DFT results

A sheet of AlGaSeS was studied in PBEsol (remark: doubtful), where its ionization energy equals 6.03 eV.
Within PBE, InAl3P2Sb2 in Pmm2 is found to have a hole mass (harmonic mean over directions) of 0.171 m_e, a shear modulus (Hill average) of 32.68 GPa, a Young's modulus (Hill average) of 82.63 GPa, a highest zone-centre vibration of the computed cell of 363.2 cm⁻¹, a Poisson's ratio (Hill average) of 0.264 and a Vickers hardness (empirical estimate) of 4.935 GPa.
Within SevenNet-l3i5 (machine-learned potential), $\mathrm{V_{N}}^{×}$ (next to 3 Ge) in tetragonal Ge$_{5}$SiN$_{8}$ in I$\bar{4}$ (28-atom supercell, referenced to the pure elements) is found to have a defect formation energy of 1.63 eV.
Within PW91, a sheet of BN in P-6m2 (2 layers) (remark: doubtful) is found to have a mean electron mass of 0.51 m_e.